Computed values

layered hexagonal (held flat) Al0.75Sc0.25N with Y on 16.7% of the cation sites, clamped to the wurtzite phase's (0001) plane at +1% biaxial strain, one quasi-random Al28Sc12Y8N48 cell by r2SCAN meta-GGA (remark: not checked against measurements) => lattice constant a 3.388 Å, lattice constant c 4.624 Å
zinc-blende InP (space group F-43m), Au on In's site by DD-RSH-CAM (remark: spin-orbit coupling matters here, and is left out; may be too deep; less sure for a partly filled d or f shell) => transition level above valence band (0/-1) 0.52 eV, transition level below conduction band (0/-1) 0.93 eV, transition level above valence band (-1/-2) 0.92 eV, transition level below conduction band (-1/-2) 0.53 eV
gas-phase dissociative ionization e⁻ + IrMeCl → IrCl⁺ + CH3 + 2 e⁻ by CCSD(T)//ωB97X-D3(BJ) (remark: not checked against measurements; a ground state's spin is unsure) => thermochemical threshold energy at 0 K 11.71 eV
Cl-terminated Si(100)-(2×1), one Cl per dimer atom, etch step Cl2(g) → Cl (held as an anion, near the surface but with no covalent bond to it) + Cl (on the site's own Si and its neighbour Si), with the surface's Si-Si parted (the first reaction of Cl2 near the Si-Si back bond of (*Si)2(*SiCl)SiCl), 1.18 nm² cell by RPBE//r2SCAN+rVV10 (remark: not checked against measurements) => adsorption energy before reaction (negative if bound) 0.12 eV, reaction energy (from the separated reactants to the product) 0.79 eV
GaAl7N8 (space group Cm), H on N's site, an ordered alloy, on the 4b site with 3 Al + 1 Ga neighbours at a mean 1.90 Å by r2SCAN with HSE06 band edges (remark: a further charge may be stable) => highest stable charge 2 e
CaF2 (space group Fm-3m), interstitial Ni by HSE06 hybrid DFT (remark: the guest may have taken a host atom's site) => distance from the Ni atom to its nearest neighbour, F (charge -1) 1.94 Å
α-PbO2-type TiO2 with 1 Mg for Ti and 1 O vacancy in 16 formula units, lowest arrangement found, stress-free, space group P1 by HSE06 on r2SCAN+rVV10 geometries (remark: not checked against measurements; the α-PbO2-type cell's phonons weren't tested) => computed band gap 4.31 eV
fcc copper, diffusion of the Ti_Cu-V_Cu complex, path: the lowest for long-range travel by DFT (PBEsol) (remark: a rival form or path lies close; this method missed its lab check) => lowest principal value of the saddle's elastic dipole less the ground state's orientation average (positive if it expands the crystal) -1.3 eV, middle principal value of the saddle's elastic dipole less the ground state's orientation average (positive if it expands the crystal) 0.7 eV, highest principal value of the saddle's elastic dipole less the ground state's orientation average (positive if it expands the crystal) 6.4 eV
freestanding nanosheet of polar Pmn2_1-phase HfO₂ with (011) faces and 5 cation layers, indexed on a 3.4 × 5.1 × 3.8 Å cell, 1×2 cell, with 1 × (O²⁻ added on the positive face and O²⁻ taken off on the negative face) per 87 Å² cell by r2SCAN+rVV10 (remark: not checked against measurements; it may have no barrier to the lower form; only metastable) => vacuum level at the polarization's positive face minus that at its negative face -0.54 eV
gas-phase reaction SeCl(OtBu) → SeCl + OtBu by CCSD(T)//PBE0-D3(BJ) (remark: not checked against measurements) => bond dissociation enthalpy at 298 K 240.5 kJ/mol
gaseous MoMeCl3, name: trichloro(methyl)molybdenum by ωB97X-D3(BJ) => Hirshfeld charge on the Mo atom 0.62 e, Hirshfeld charge on the methyl ligand -0.09 e, Hirshfeld charge on each Cl atom -0.18 e, Hirshfeld spin population on the Mo atom 1.62, Hirshfeld spin population on the methyl ligand 0.05, Hirshfeld spin population on each Cl atom 0.11
Ru(0001) (clean surface), reaction HfCl4 → HfCl3* + Cl* at a full inhibitor layer of C6H6 (bound by C6H6 → C6H6*; 2.5 per nm²), less one molecule per cell,, 1.57 nm² cell by optB88-vdW//r2SCAN+rVV10 (remark: not checked against measurements; the inhibitors move aside, over an unknown barrier) => reaction energy (from the separated reactants to the adsorbed products) -1.97 eV
gaseous As(SH)2⁻, singlet, anion of: bis(sulfanyl)arsenic by ωB97X-D3(BJ) => As-S distance (center to ligand) 2.265 Å, S-As-S angle 101 degrees
surface reaction Ta(NH)Br₄(a) → TaNBr₄(a) + H(a) on the N termination of ε-TaN(101̄1) by rev-vdW-DF2 (remark: this method missed its lab check) => activation barrier from the adsorbed reactant 0.95 eV
hydrogen diffusion from below toward the Rh(110) surface, 1.6 H atoms/nm², from its most stable site 2.15 to 4.3 Å deep to that up to 2.15 Å deep by r2SCAN+rVV10 on rescaled rev-vdW-DF2 geometries => overall barrier (without zero-point energy) 0.36 eV
the aqueous equilibrium [Ru(H2O)6]³⁺ + C3H5O3⁻ ⇌ [Ru(C3H5O3)(H2O)4]²⁺ + 2 H2O, ligand, in any protonation state: L-lactate by r2SCAN-D4/SMD//B3LYP-D4 with 12 explicit outer waters (remark: the same calculation in ωB97M-V/SMD missed its lab check; the method's mean absolute error on like measurements is 1.9 log units; a structure keeps a stray imaginary mode) => log10 of the binding constant at 25 °C 6.9